{"formula": "orthorhombic Ga3PAs2", "sg": "Imm2, orthorhombic", "xc": "GW (G₀W₀@PBE)", "computed direct band gap [eV]": 1.390}
{"formula": "tetragonal ordered Ge0.25Si0.75", "sg": "P-4m2, tetragonal", "xc": "r2SCAN", "computed direct band gap [eV]": 0.844}
{"formula": "trigonal AlGa5P6", "sg": "P3m1, trigonal", "xc": "HSE06@PBE", "computed direct band gap [eV]": 2.261}
{"formula": "trigonal Al3AsSb2", "sg": "P3m1, trigonal", "xc": "PBE0@PBE", "computed direct band gap [eV]": 1.735}
{"formula": "trigonal Al2GaSb3", "sg": "P3m1, trigonal", "case": "+2.4% [0001] uniaxial strain, lateral dimensions fixed", "xc": "HSE06@PBE", "computed direct band gap [eV]": 0.845}
{"formula": "orthorhombic LiGe3P3", "sg": "Pmc2_1, orthorhombic", "xc": "PBE", "computed direct band gap [eV]": 1.261}
{"formula": "trigonal ordered Si0.5Ge0.5", "sg": "P3m1, trigonal", "xc": "GFN1-xTB (tight binding)", "computed direct band gap [eV]": 1.051}
{"formula": "orthorhombic Ga3AsSb2", "sg": "Imm2, orthorhombic", "case": "sheared by +3.6% between the [010] and [001] axes", "xc": "PBE", "remark": "doubtful: the gap is so narrow that the bands may be crossed or inverted", "computed direct band gap [eV]": 0.056}